DFT results

Formula & Symmetry & System & Method & Remark & Result \\
\hline
CoCu$_2$Nb & No. 123 & - & HSE06 & - & N(E) within ~0.2 eV of E$_F$ 0.693 states/eV per atom; average band velocity magnitude at E$_F$ 4.982 10⁵ m/s \\
C$_3$InN$_6$Sc & No. 8 & in the unit cell of YScC$_3$N$_6$ & r2SCAN & - & mean nearest-neighbor separation 1.390 angstrom; mean distance between the indium site and the 7 closest atoms 2.385 angstrom \\
AlMo$_6$Si & No. 123 & - & r2SCAN & - & ΔH$_f$ 0.05 eV/atom \\
BaC$_2$O$_6$Zn & No. 166 & - & HSE06 & - & calculated bandgap 5.15 eV \\
La$_2$MgO$_6$Si & No. 148 & biaxial ε$_∥$ = -1.2%, (0001) plane & PBEsol & - & calculated bandgap 3.92 eV \\
ordered TaSe$_{0.25}$S$_{2.75}$ & No. 6 & biaxial ε$_∥$ = -2%, (010) plane & SG4 & doubtful: the gap is so narrow that the bands may be crossed or inverted & calculated bandgap 0.06 eV \\
BBe$_2$F$_2$KO$_3$ & No. 155 & - & r²SCAN+D3(BJ) & doubtful: it includes the strain energy of another functional's geometry & ΔH$_f$ -3.07 eV/atom \\
KScBi2O6 & R3 & - & TM & - & CBM effective mass 0.40 m0 \\
C$_8$H$_{18}$N$_4$O$_6$ & No. 14 & pressurized to 2 GPa & DD-PBE0 & - & calculated bandgap 7.03 eV \\
gadolinium orthogallate & No. 221 & - & PBEsol & - & ΔH$_f$ -2.60 eV/atom \\
CuCrO4 & Cmcm & +1.6% uniaxial strain along [100], other dimensions held & HSE06 & - & magnetization M 0.17 μ_B/atom \\
O$_4$PdTc & No. 14 & - & r2SCAN & - & mean distance between the technetium site and the 6 closest atoms 1.936 angstrom \\